With HSE06, of the electrons alone, at long wavelengths, we obtain for BaGe2O5 in Cmce a birefringence of 0.085 and a refractive index of 1.895.